Calculated properties

Compound, Symmetry, Theory, Formation energy [eV per atom]
VHfPtSe6, P3m1, rev-vdW-DF2, -0.77